DFT results

formula  case  theory  remark  result
bare (110) face of tungsten  reaction MoO2Cl2 → MoOCl2* + O* at a full inhibitor layer of butanethiol (bound by BuSH → C4H9S* + ½ H2; 6.1 per nm²), supercell area 1.48 nm², p_gas = 10 Pa  transition-state theory on optB88-vdW//r2SCAN+rVV10  not checked against measurements; from a constrained structure, not a true saddle; the adsorbed precursor is ionized, so this holds only at about one per cell; the inhibitors move aside, over an unknown barrier; the top may be a constrained point on the way into the layer; with estimated vibrations  log10 k_fwd (k_fwd in s⁻¹, adsorbed reactant) at 400 °C -9.9
Cu(100), with half a layer of Cl in fourfold hollows (c(2×2))  reaction Ru(tmm)(CO)3 → Ru(tmm)(CO)2* + CO* (and then CO leaves to the gas; Ru(tmm)(CO)3 = tricarbonyl(trimethylenemethane)ruthenium), 1.01 nm² cell  r2SCAN+rVV10  -  transition-state Bader charge of the reacting Cu atom 0.69 e; transition-state Bader charge of the reacting Ru atom 0.75 e; transition-state Bader charge of the reacting C atom 1.06 e
amorphous HfO2 surface bearing 6.7 OH groups per nm²  HfI4 adsorbed on a full inhibitor layer of (dimethylamino)trimethylsilane (bound by SiMe3(NMe2) + H* → SiC3H9* + C2H7N; 2.5 per nm²), less one molecule per cell,, in-plane cell area 1.19 nm²  transition-state theory on optB88-vdW//r2SCAN+rVV10  not checked against measurements; it binds more strongly between the inhibitors; one patch of a glass that a learned potential made; with estimated vibrations  log10 of the molecular desorption rate constant in s⁻¹ at 150 °C 3.0; log10 of the molecular desorption rate constant in s⁻¹ at 250 °C 6.0; log10 of the molecular desorption rate constant in s⁻¹ at 350 °C 8.0
bare TiN(100) slab  reaction [C6H6N]* + Mo(cht)(CO)3 → [C6H6N]Mo(cht)(CO)2* + CO (Mo(cht)(CO)3 = tricarbonyl(cycloheptatriene)molybdenum) at a full inhibitor layer of aniline (bound by aniline → C6H6N* + ½ H2; 4.5 per nm²), supercell area 1.78 nm², p_gas = 10 Pa  transition-state theory on optB88-vdW//r2SCAN+rVV10  not checked against measurements; from a constrained structure, not a true saddle; the final products' energy is unknown; with estimated vibrations  log10 of the site-normalized net reaction rate in s⁻¹ at 150 °C, with competing channels neglected -58.4; log10 of the site-normalized net reaction rate in s⁻¹ at 250 °C, with competing channels neglected -47.9; log10 of the site-normalized net reaction rate in s⁻¹ at 350 °C, with competing channels neglected -40.7
amorphous SiO2 surface bearing 4.1 OH groups per nm²  reaction Ru(tmm)(CO)3 → Ru(tmm)(CO)2* + CO (Ru(tmm)(CO)3 = tricarbonyl(trimethylenemethane)ruthenium) at a full inhibitor layer of 1,3-diisopropylimidazol-2-ylidene (bound by IiPr + H* → C9H17N2*; 0.7 per nm²), in-plane cell area 1.45 nm²  r2SCAN+rVV10  not checked against measurements; an unconfirmed saddle; one patch of a glass that a learned potential made; the slab has a lower form  ΔE_TS (vs. separated reactants) 1.08 eV; E_TS − E_IS, with the adsorbed state as initial state (IS) 1.75 eV; increase in TS energy caused by the inhibitor, relative to the uninhibited surface, each at its best site 0.04 eV
O-precovered Ru(0001) (θ = 0.25 ML, hcp hollows, 2×2 structure)  reaction Hf(MeCp)2Me(OMe) → Hf(MeCp)2(OMe)* + Me* (Hf(MeCp)2Me(OMe) = methoxo(methyl)bis(methylcyclopentadienyl)hafnium), supercell area 1.01 nm², p_gas = 10 Pa  transition-state theory on optB88-vdW//r2SCAN+rVV10  r2SCAN+rVV10 missed its lab check on sticking probabilities; a lower path may exist; crowded by its periodic images; the product can fall back, so it assumes a further step that takes 1 s  log10 of the site-normalized net reaction rate in s⁻¹ at 150 °C, with competing channels neglected 4.1; log10 of the site-normalized net reaction rate in s⁻¹ at 250 °C, with competing channels neglected 4.1; log10 of the site-normalized net reaction rate in s⁻¹ at 350 °C, with competing channels neglected 4.0; log10 of the site-normalized net reaction rate in s⁻¹ at 450 °C, with competing channels neglected 2.0